3C-SiC [F-43m], interstitial Pd, in the lowest form on its migration path; r²SCAN (remark: not checked against measurements); minimum principal component of the elastic dipole tensor, charge state +1, Fermi level at the valence band maximum (positive for expansion) 19.8 eV; middle principal elastic dipole moment at charge +1, Fermi level at VBM (sign convention: positive expands the crystal) 24.1 eV; maximum eigenvalue of the elastic dipole tensor P_ij for q = +1 and E_F = E_VBM (positive = expansive) 36.9 eV